DFT results

Calculations on Ca₃Mg₆Si₅ (space group P6₃/m) with DFT-r2SCAN yield a density ρ of 2.23 g cm⁻³, an energy relative to competing phases of 32 meV/atom and a cohesion energy of 3.21 eV atom⁻¹.

With r2SCAN+U, we obtain for Lu₃BiMo₂O₁₂ (space group P2/c) a density ρ of 8.39 g cm⁻³ and an energy relative to competing phases of 18 meV/atom.